Calculated properties

We ran r²SCAN on Ba4Cu2Nd2O9 (P-4n2, tetragonal) and found that its mean field temperature without 4f moments is 424 K, its Curie Weiss temperature without 4f moments is -339 K, its magnon bandwidth is 358 meV and its fastest magnon speed is 200 km/s.